DFT results

Calculations on Si-site Er (Er_Si) in 4H-silicon carbide (space group P63mc) (4H, Si(k) site, q = -1, defect concentration 1×10²⁰ cm⁻³, free-carrier scattering neglected, directionally averaged) with r²SCAN + T-matrix and Boltzmann transport (remark: this method missed its lab check on dopants that give free carriers; the defect's scattering is probably a little low) yield a lattice thermal conductivity at 300 K (with only the defect's force-constant change) of 209 W/(m K).